First-principles data

crystal  space group  case  theory  remark  result  observed
trigonal ordered In₀.₂₅Al₀.₇₅N  P3m1, No. 156  -  HSE06+D4  -  calculated largest energy gap near the Fermi level 2.608 eV; calculated HOMO-LUMO energy gap ΔEHL 2.608 eV  -
TiS₃  -  free-standing 2D crystal  HSE06  -  calculated largest energy gap near the Fermi level 1.133 eV; calculated HOMO-LUMO energy gap ΔEHL 1.133 eV  -
1T-HfS2  P-3m1  neutral Hf interstitial, under -3% of biaxial strain in the (0001) plane, 27-atom cell  SCAN  -  calculated largest energy gap near the Fermi level 0.447 eV; calculated HOMO-LUMO energy gap ΔEHL 0.000 eV  undoped HfS2 (P-3m1): band gap 1.9 eV
trigonal ZrSnS₄  P3̄m1, No. 164  -  HSE06  -  calculated largest energy gap near the Fermi level 1.740 eV; calculated HOMO-LUMO energy gap ΔEHL 1.740 eV  -
triclinic ordered Hf₀.₅Zr₀.₅Cl₄  P1, No. 1  -  HSE06@PBE  -  calculated largest energy gap near the Fermi level 5.233 eV; calculated HOMO-LUMO energy gap ΔEHL 5.233 eV  -
MgZnO2  P3m1  -  HSE06@PBE  -  calculated largest energy gap near the Fermi level 3.438 eV; calculated HOMO-LUMO energy gap ΔEHL 3.438 eV  Mg0.5Zn0.5O (alloy): band gap 4.5 eV (film, metastable solid solution)
NaNCO  R3m  Mg substituting for Na, 25% Mg  PW91  -  calculated largest energy gap near the Fermi level 3.442 eV; calculated HOMO-LUMO energy gap ΔEHL 0.000 eV  -
SiO2  I41/amd  Ag substituting for Si, 1 in 10  B3LYP  -  calculated largest energy gap near the Fermi level 4.599 eV; calculated HOMO-LUMO energy gap ΔEHL 2.319 eV; total spin magnetic moment of the cell 1 μB; maximum atom-resolved spin moment 0.384 μB  undoped SiO2 (phase not stated): band gap 9.0 eV (indirect)
rhombohedral InScZnO₄  R3m, No. 160  -  PBE  -  calculated largest energy gap near the Fermi level 2.141 eV; calculated HOMO-LUMO energy gap ΔEHL 2.141 eV  -
tetragonal KNbO₃  P4mm, No. 99  neutral O-site vacancy (next to 1 Nb), periodic cell with 30 atoms  HSE06  doubtful: the moment doesn't fit the electron count, so bands are partly filled on this k-mesh  calculated largest energy gap near the Fermi level 2.938 eV; calculated HOMO-LUMO energy gap ΔEHL 0.000 eV; total spin magnetic moment of the cell 0.500 μB; maximum atom-resolved spin moment 0.049 μB  -
rhombohedral GeSb₂S₄  R3m, No. 160  -  r²SCAN+rVV10  -  calculated largest energy gap near the Fermi level 0.241 eV; calculated HOMO-LUMO energy gap ΔEHL 0.241 eV  -
hexagonal TiSiC₂  P6₃mc, No. 186  neutral H interstitial, periodic cell with 32 atoms  HSE06  -  calculated largest energy gap near the Fermi level 1.594 eV; calculated HOMO-LUMO energy gap ΔEHL 0.000 eV  -